Computed values

When a shorted MFM stack of RuAl(110)/o-Hf0.5Zr0.5O2(001) (Pca21)/RuAl(110) (8 cation planes thick, ordered alloy, CsCl-type RuAl strained to fit the film, abrupt single-domain model, polarization counted from cubic fluorite, polarized from bottom to top, with one O vacancy in the outermost layer at the top interface, one per 79 Å², neutral cell, planes counted from the interface that the polarization points away from) is calculated with r²SCAN+rVV10 (remark: not checked against measurements), the mean cation Bader charge in cation plane 1 is 2.49 e, the mean cation Bader charge in cation plane 2 is 2.67 e, the mean cation Bader charge in cation plane 3 is 2.67 e, the mean cation Bader charge in cation plane 4 is 2.67 e, the mean cation Bader charge in cation plane 5 is 2.67 e and the mean cation Bader charge in cation plane 6 is 2.67 e. When a shorted capacitor of polar (Pca21) Hf0.5Zr0.5O2 (111) between Ru(0001) electrodes (6 cation planes thick, ordered alloy, hcp Ru strained to fit the film, abrupt single-domain model, polarization counted from cubic fluorite, polarized from bottom to top, with one added H atom just above cation plane 4 from the bottom (by its place in the cubic fluorite), one per 45 Å², neutral cell, planes counted from the interface that the polarization points away from) is calculated with r²SCAN+rVV10 (remark: not checked against measurements), the mean cation Bader charge in cation plane 1 is 2.56 e, the mean cation Bader charge in cation plane 2 is 2.67 e, the mean cation Bader charge in cation plane 3 is 2.67 e, the mean cation Bader charge in cation plane 4 is 2.67 e, the mean cation Bader charge in cation plane 5 is 2.66 e and the mean cation Bader charge in cation plane 6 is 2.47 e. When a shorted capacitor of polar (Pca21) ZrO2 (111) between N-ended MoN(0001) electrodes (6 cation planes thick, NiAs-type MoN strained to fit the film, abrupt single-domain model, polarization counted from cubic fluorite, planes counted from the interface that the polarization points away from) is calculated with r²SCAN+rVV10 (remark: not checked against measurements; an electrode reconstructed; the film became distorted at an interface), the mean cation Bader charge in cation plane 1 is 2.67 e, the mean cation Bader charge in cation plane 2 is 2.69 e, the mean cation Bader charge in cation plane 3 is 2.69 e, the mean cation Bader charge in cation plane 4 is 2.68 e, the mean cation Bader charge in cation plane 5 is 2.68 e and the mean cation Bader charge in cation plane 6 is 2.65 e. When a shorted FeCAP made of (001)-oriented Pca21 Hf0.5Zr0.5O2 and (111)-oriented, tantalum-terminated TaN electrodes (8 cation planes thick, ordered alloy, rock-salt TaN strained to fit the film, abrupt single-domain model, polarization counted from cubic fluorite, polarized from bottom to top, with one O moved from the film's outermost layer into the electrode at the bottom interface, one per 79 Å², neutral cell, planes counted from the interface that the polarization points away from) is calculated with r²SCAN+rVV10 (remark: not checked against measurements; an electrode reconstructed; the defect is spread over several sites), the mean cation Bader charge in cation plane 1 is 2.35 e, the mean cation Bader charge in cation plane 2 is 2.66 e, the mean cation Bader charge in cation plane 3 is 2.67 e, the mean cation Bader charge in cation plane 4 is 2.67 e, the mean cation Bader charge in cation plane 5 is 2.67 e and the mean cation Bader charge in cation plane 6 is 2.67 e.